formula	symmetry	system	functional	index of refraction at λ = 589 nm (if hν is below the direct bandgap)	birefringence at 589 nm (if below the direct band gap)
triclinic Mg7RuMo16O56	P1	gap: HSE06, wavelength: 589, thickness: 500	r2SCAN with independent particles and HSE06's gap, at 589 nm	2.12	0.102
orthorhombic ThTaMoO6	Pna21	gap: HSE06, wavelength: 589, thickness: 500	r2SCAN+U+rVV10 with independent particles and HSE06's gap, at 589 nm	2.34	0.093
trigonal Rb2GdScO4	P-31m	gap: HSE06, wavelength: 589, thickness: 500	r2SCAN+rVV10 with independent particles and HSE06's gap, at 589 nm	1.92	0.075
Zn2NiO4	P4122	gap: HSE06, wavelength: 589, thickness: 500	r2SCAN with independent particles and HSE06's gap, at 589 nm	3.21	0.120
triclinic Cs8Fe8SnSi15O48	P1	gap: HSE06, wavelength: 589, thickness: 500	r2SCAN+U with independent particles and HSE06's gap, at 589 nm	1.64	0.005
tetragonal CaCdBe(SO4)F4	I-4m2	gap: HSE06, wavelength: 589, thickness: 500	r2SCAN with independent particles and HSE06's gap, at 589 nm	1.56	0.044
Mg3VS4	P-3m1	gap: HSE06, wavelength: 589, thickness: 500	r2SCAN+rVV10 with independent particles and HSE06's gap, at 589 nm	2.39	0.033
tetragonal Ni3MnO4	I4/mmm	gap: HSE06, wavelength: 589, thickness: 500	r2SCAN+U with independent particles and HSE06's gap, at 589 nm	2.26	0.076
Li2Ba2Mg2Al2GeSiN8	P-4	gap: HSE06, wavelength: 589, thickness: 500	r2SCAN with independent particles and HSE06's gap, at 589 nm	2.22	0.041
tetragonal LiNiVO4 (lithium nickel vanadate)	P4122	gap: HSE06, wavelength: 589, thickness: 500	r2SCAN+U with independent particles and HSE06's gap, at 589 nm	2.26	0.004
BiRhO3	Cmcm	gap: HSE06, wavelength: 589, thickness: 500	r2SCAN with independent particles and HSE06's gap, at 589 nm	3.23	0.304
Li8Sr3Ca3CuP3N12	P21	gap: HSE06, wavelength: 589, thickness: 500	r2SCAN with independent particles and HSE06's gap, at 589 nm	2.20	0.099
monoclinic Li2Ni23O24	P2/m	gap: HSE06, wavelength: 589, thickness: 500	r2SCAN+U with independent particles and HSE06's gap, at 589 nm	2.22	0.013
antifluorite lithium oxide	-	gap: HSE06, wavelength: 589, thickness: 500	r2SCAN with independent particles and HSE06's gap, at 589 nm	1.63	0.000
wurtzite BP	P63mc	gap: HSE06, wavelength: 589, thickness: 500	r2SCAN with independent particles and HSE06's gap, at 589 nm	2.95	0.083
rhombohedral Fe8TiO14	R3	gap: own, wavelength: 589, thickness: 500	r2SCAN+U with independent particles and r2SCAN+U's gap, at 589 nm	2.82	0.174